Simulation summary

We ran HSE06 on rhombohedral Na$_4$ScNp$_3$S$_8$ (No. 166) and found that its computed band-gap energy is 1.1 eV. When hexagonal Tl$_3$OI (No. 194) is calculated with HSE06, the computed band-gap energy is 1.8 eV. We ran HSE06 on LiVIrGa (F-43m) and found that its computed band-gap energy is 1.0 eV. We ran HSE06 on cubic K$_2$CePuO$_6$ (No. 225) and found that its computed band-gap energy is 2.4 eV.